DFT results

formula & symmetry & case & functional & result & experiment \\
\hline
Mg$_3$Mo$_2$H$_{18}$ & No. 147 & - & r2SCANh & theoretical E$_g$^dir 5.09 eV; crystallographic density D$_x$ 2.55 g/cm^3; decomposition energy (negative if stable) -25 meV per atom & - \\
TlBaF$_5$ & No. 57 & - & r2SCAN+rVV10 & crystallographic density D$_x$ 6.61 g/cm^3; decomposition energy (negative if stable) 75 meV per atom; cohesive energy E$_c$ 4.27 eV per atom & - \\
TiMo & Pm-3m & (100) surface & r2SCAN & E$_{surf}$ 2.22 J m⁻² & - \\
MgW2CoP4 & Pnnm & - & r2SCAN+rVV10 & net magnetic moment μ 0.00 Bohr magnetons per atom & - \\
B2 RbF & - & - & r2SCAN & formation enthalpy -2.82 eV per atom & RbF (Fm-3m): formation enthalpy -557.7 kJ/mol (298 K) \\
(121)-oriented Pt$_2$In$_3$Al$_2$ surface & No. 71 & - & r2SCAN & workfunction 4.17 eV & - \\
Be$_4$MnO$_5$ & No. 4 & - & r2SCAN+U & net magnetic moment μ 0.00 Bohr magnetons per atom & - \\
Ti$_7$WCo$_{16}$Si$_8$ & No. 225 & - & r2SCAN & bulk modulus K 222 GPa & - \\
YScZrO$_5$ & No. 157 & - & r2SCAN & crystallographic density D$_x$ 5.01 g/cm^3; decomposition energy (negative if stable) 10 meV per atom; cohesive energy E$_c$ 7.34 eV per atom & - \\
CrHfN & No. 129 & - & r2SCAN & crystallographic density D$_x$ 11.10 g/cm^3; decomposition energy (negative if stable) 68 meV per atom; cohesive energy E$_c$ 6.09 eV per atom; total DOS at the Fermi energy 0.44 per eV per atom & - \\
MgCuAs & No. 129 & - & the relaxation of a second structure type (r2SCAN) & E$_g$^DFT (half-Heusler) 0.00 eV & - \\
Cs$_5$Ge$_2$TeS$_6$ & No. 12 & - & DD-r2SCANH with spin-orbit coupling & E$_g$^dir − E$_g$ (DD-r2SCANH) 0.25 eV & - \\
orthorhombic Bi$_2$Se$_3$ & No. 62 & - & r2SCAN+D4 & crystallographic density D$_x$ 7.18 g/cm^3; decomposition energy (negative if stable) 8 meV per atom & Bi2Se3 (R-3m): density 7.7 g/cm³ (293 K) \\
Ga$_4$As$_2$O$_9$ & No. 150 & - & r2SCAN+rVV10 & theoretical energy band gap 4.29 eV & - \\
TaMoCrC & P4/nmm & - & r2SCAN & crystallographic density D$_x$ 10.86 g/cm^3; decomposition energy (negative if stable) 14 meV per atom; cohesive energy E$_c$ 6.51 eV per atom; total DOS at the Fermi energy 0.23 per eV per atom & - \\
Li$_2$Ru$_2$BAs$_2$ & No. 139 & - & r2SCAN & net magnetic moment μ 0.00 Bohr magnetons per atom & - \\
Ge$_2$N & No. 1 & - & r2SCAN & net magnetic moment μ 0.00 Bohr magnetons per atom & - \\
(211)-oriented Ca$_5$PtSi$_2$ surface & No. 140 & - & PBEsol & workfunction 2.59 eV & - \\
Ag$_5$(HF$_2$)$_2$F$_8$ & No. 12 & - & HSE06, on the structure from r2SCAN & electronic dielectric constant 3.04 & - \\
Hg2AsBr & I-42d & - & r2SCAN+rVV10 & formation enthalpy -0.16 eV per atom & - \\
VCrCo2Si2 & Pmc21 & - & r2SCAN & crystallographic density D$_x$ 6.36 g/cm^3; decomposition energy (negative if stable) 13 meV per atom; cohesive energy E$_c$ 4.94 eV per atom & - \\
wolframite-type InVO$_4$ & - & - & PBEsol & formation enthalpy -2.05 eV per atom & - \\
MgInSiN3 & P21 & - & r2SCAN & average volume per atom 12.1 Å^3/atom & - \\
Pt$_3$Cr$_3$Te$_4$ & No. 65 & - & r2SCAN & net magnetic moment μ 0.53 Bohr magnetons per atom & - \\